Computed values

## TaFeCoNi [Pmmm]
r²SCAN results
modulus of rigidity: 115 GPa
Young's modulus: 295 GPa
ν: 0.28
ρ<sub>calc</sub>: 12.1 g/cm³
bulk modulus under hydrostatic loading: 226 GPa
elastic anisotropy (universal index): 1.0

## CrNiAl<sub>2</sub> [P4/mmm, #123]
r²SCAN results
modulus of rigidity: 77.2 GPa
Young's modulus: 192 GPa
ν: 0.24
ρ<sub>calc</sub>: 5.31 g/cm³
bulk modulus under hydrostatic loading: 124 GPa
elastic anisotropy (universal index): 4.0

## LaMgZnIn [F-43m]
r²SCAN results
modulus of rigidity: 18.1 GPa
Young's modulus: 48.6 GPa
ν: 0.35
ρ<sub>calc</sub>: 5.81 g/cm³
bulk modulus under hydrostatic loading: 52.4 GPa
elastic anisotropy (universal index): 0.09

## Fe2CoAl4 [I4/mmm]
r²SCAN results
modulus of rigidity: 79.4 GPa
Young's modulus: 193 GPa
ν: 0.22
ρ<sub>calc</sub>: 4.90 g/cm³
bulk modulus under hydrostatic loading: 112 GPa
elastic anisotropy (universal index): 1.1

## HfV2Mo [Immm]
r²SCAN results
modulus of rigidity: 61.8 GPa
Young's modulus: 160 GPa
ν: 0.29
ρ<sub>calc</sub>: 9.51 g/cm³
bulk modulus under hydrostatic loading: 127 GPa
elastic anisotropy (universal index): 0.18

## Ag<sub>3</sub>CrF<sub>7</sub> [Cm, #8]
r2SCAN+U results
modulus of rigidity: 14.4 GPa
Young's modulus: 40.0 GPa
ν: 0.39
ρ<sub>calc</sub>: 5.68 g/cm³
bulk modulus under hydrostatic loading: 58.4 GPa
elastic anisotropy (universal index): 0.87

## Fe2Pd8Zn [C2/m]
r²SCAN results
modulus of rigidity: 54.2 GPa
Young's modulus: 147 GPa
ν: 0.36
ρ<sub>calc</sub>: 10.8 g/cm³
bulk modulus under hydrostatic loading: 173 GPa
elastic anisotropy (universal index): 1.3

## AgAlSbS<sub>4</sub> [Imma, #74]
r²SCAN results
modulus of rigidity: 20.9 GPa
Young's modulus: 57.2 GPa
ν: 0.37
ρ<sub>calc</sub>: 4.33 g/cm³
bulk modulus under hydrostatic loading: 72.6 GPa
elastic anisotropy (universal index): 1.2

## Y<sub>6</sub>AgTe<sub>5</sub> [C2/m, #12]
r2SCAN+rVV10 results
modulus of rigidity: 33.7 GPa
Young's modulus: 85.1 GPa
ν: 0.26
ρ<sub>calc</sub>: 6.16 g/cm³
bulk modulus under hydrostatic loading: 60.0 GPa
elastic anisotropy (universal index): 1.6

## Ba2(CO3)F2 [Pbcn]
r²SCAN results
modulus of rigidity: 23.6 GPa
Young's modulus: 62.6 GPa
ν: 0.32
ρ<sub>calc</sub>: 4.82 g/cm³
bulk modulus under hydrostatic loading: 57.0 GPa
elastic anisotropy (universal index): 0.33

## MgCuAu2 [P4/mmm]
r²SCAN results
modulus of rigidity: 31.0 GPa
Young's modulus: 85.7 GPa
ν: 0.38
ρ<sub>calc</sub>: 12.7 g/cm³
bulk modulus under hydrostatic loading: 121 GPa
elastic anisotropy (universal index): 2.4

## Ca<sub>5</sub>InGa<sub>2</sub> [I4/mcm, #140]
r²SCAN results
modulus of rigidity: 20.4 GPa
Young's modulus: 50.5 GPa
ν: 0.24
ρ<sub>calc</sub>: 3.11 g/cm³
bulk modulus under hydrostatic loading: 32.2 GPa
elastic anisotropy (universal index): 1.0

## Cu<sub>3</sub>Ag [Pmmm, #47]
r²SCAN results
modulus of rigidity: 32.4 GPa
Young's modulus: 90.2 GPa
ν: 0.39
ρ<sub>calc</sub>: 9.56 g/cm³
bulk modulus under hydrostatic loading: 140 GPa
elastic anisotropy (universal index): 14

## TiSbS2 [R-3m]
r²SCAN results
modulus of rigidity: 26.6 GPa
Young's modulus: 71.3 GPa
ν: 0.34
ρ<sub>calc</sub>: 4.63 g/cm³
bulk modulus under hydrostatic loading: 73.2 GPa
elastic anisotropy (universal index): 5.1

## Sc<sub>2</sub>BiSb [P6<sub>3</sub>/mmc, #194]
r2SCAN+rVV10 results
modulus of rigidity: 40.7 GPa
Young's modulus: 102 GPa
ν: 0.25
ρ<sub>calc</sub>: 6.67 g/cm³
bulk modulus under hydrostatic loading: 69.1 GPa
elastic anisotropy (universal index): 0.49

## TiTa3W4 [Immm]
r²SCAN results
modulus of rigidity: 76.0 GPa
Young's modulus: 206 GPa
ν: 0.36
ρ<sub>calc</sub>: 16.6 g/cm³
bulk modulus under hydrostatic loading: 238 GPa
elastic anisotropy (universal index): 0.05

## Sc<sub>6</sub>WBi<sub>2</sub> [P-62m, #189]
r²SCAN results
modulus of rigidity: 43.9 GPa
Young's modulus: 109 GPa
ν: 0.24
ρ<sub>calc</sub>: 6.75 g/cm³
bulk modulus under hydrostatic loading: 70.1 GPa
elastic anisotropy (universal index): 0.17

## ScInTeO<sub>6</sub> [P-31c, #163]
r²SCAN results
modulus of rigidity: 76.9 GPa
Young's modulus: 199 GPa
ν: 0.30
ρ<sub>calc</sub>: 5.87 g/cm³
bulk modulus under hydrostatic loading: 157 GPa
elastic anisotropy (universal index): 0.17

## LaMgAg [P-62m, #189]
r²SCAN results
modulus of rigidity: 13.4 GPa
Young's modulus: 36.8 GPa
ν: 0.38
ρ<sub>calc</sub>: 5.70 g/cm³
bulk modulus under hydrostatic loading: 49.6 GPa
elastic anisotropy (universal index): 1.7

## SmPdPb [P-62m, #189]
r²SCAN results
modulus of rigidity: 34.8 GPa
Young's modulus: 92.4 GPa
ν: 0.33
ρ<sub>calc</sub>: 11 g/cm³
bulk modulus under hydrostatic loading: 89.7 GPa
elastic anisotropy (universal index): 1.0

## CsCl-type LiHg [Pm-3m, #221]
r²SCAN results
modulus of rigidity: 18.7 GPa
Young's modulus: 47.8 GPa
ν: 0.28
ρ<sub>calc</sub>: 9.61 g/cm³
bulk modulus under hydrostatic loading: 36.3 GPa
elastic anisotropy (universal index): 1.5

## CaAuSb [P6<sub>3</sub>/mmc, #194]
r²SCAN results
modulus of rigidity: 27.6 GPa
Young's modulus: 71.6 GPa
ν: 0.30
ρ<sub>calc</sub>: 7.75 g/cm³
bulk modulus under hydrostatic loading: 51.3 GPa
elastic anisotropy (universal index): 1.0

## Pd5AgSi [P4/mmm]
r²SCAN results
modulus of rigidity: 51.3 GPa
Young's modulus: 139 GPa
ν: 0.36
ρ<sub>calc</sub>: 10.3 g/cm³
bulk modulus under hydrostatic loading: 163 GPa
elastic anisotropy (universal index): 0.53

## TaFeGe [Pnma, #62]
r²SCAN results
modulus of rigidity: 86.8 GPa
Young's modulus: 225 GPa
ν: 0.30
ρ<sub>calc</sub>: 11.8 g/cm³
bulk modulus under hydrostatic loading: 184 GPa
elastic anisotropy (universal index): 0.93

## Ba8IrPdPt2 [Cmmm]
r²SCAN results
modulus of rigidity: 11.2 GPa
Young's modulus: 29.3 GPa
ν: 0.30
ρ<sub>calc</sub>: 5.73 g/cm³
bulk modulus under hydrostatic loading: 24.8 GPa
elastic anisotropy (universal index): 0.18

## Ti<sub>3</sub>Pt<sub>2</sub>Zn<sub>2</sub> [Cmmm, #65]
r²SCAN results
modulus of rigidity: 84.0 GPa
Young's modulus: 215 GPa
ν: 0.28
ρ<sub>calc</sub>: 10.4 g/cm³
bulk modulus under hydrostatic loading: 164 GPa
elastic anisotropy (universal index): 0.96

## TiNb<sub>3</sub>Al<sub>2</sub>C<sub>2</sub> [P3m1, #156]
r²SCAN results
modulus of rigidity: 122 GPa
Young's modulus: 297 GPa
ν: 0.22
ρ<sub>calc</sub>: 5.85 g/cm³
bulk modulus under hydrostatic loading: 176 GPa
elastic anisotropy (universal index): 0.07

## Zr2Ti3Bi2 [C2/m]
r²SCAN results
modulus of rigidity: 49.3 GPa
Young's modulus: 126 GPa
ν: 0.28
ρ<sub>calc</sub>: 8.10 g/cm³
bulk modulus under hydrostatic loading: 92.7 GPa
elastic anisotropy (universal index): 0.72

## iron monoaluminide [P4/mmm, #123]
r²SCAN results
modulus of rigidity: 56.9 GPa
Young's modulus: 146 GPa
ν: 0.28
ρ<sub>calc</sub>: 5.45 g/cm³
bulk modulus under hydrostatic loading: 105 GPa
elastic anisotropy (universal index): 12
measured: FeAl (B2, Pm-3m): Young's modulus = 261 GPa; FeAl (Pm-3m): density = 5.56 g/cm³, bulk modulus = 138 GPa (298 K, isothermal)

## HfNb<sub>2</sub>Cr<sub>8</sub>Al [R3m, #160]
r²SCAN results
modulus of rigidity: 82.7 GPa
Young's modulus: 221 GPa
ν: 0.33
ρ<sub>calc</sub>: 8.17 g/cm³
bulk modulus under hydrostatic loading: 220 GPa
elastic anisotropy (universal index): 0.10

## Rh<sub>4</sub>Si<sub>3</sub>As [Pm, #6]
r²SCAN results
modulus of rigidity: 97.6 GPa
Young's modulus: 252 GPa
ν: 0.29
ρ<sub>calc</sub>: 8.31 g/cm³
bulk modulus under hydrostatic loading: 195 GPa
elastic anisotropy (universal index): 0.36

## Sc<sub>4</sub>RhZn<sub>2</sub>In [R-3m, #166]
r²SCAN results
modulus of rigidity: 43.1 GPa
Young's modulus: 112 GPa
ν: 0.30
ρ<sub>calc</sub>: 5.79 g/cm³
bulk modulus under hydrostatic loading: 91.7 GPa
elastic anisotropy (universal index): 0.94